{"formula": "trigonal U2PN2", "sg": "P-3m1", "case": "Sb(P), substitution level 1/6", "xc": "PBEsol", "a [Å]": 3.755, "c-axis lattice parameter [Å]": 6.527, "average of the 6 shortest interatomic distances from the doping site [Å]": 2.962, "change in cell volume per atom [%]": 2.744}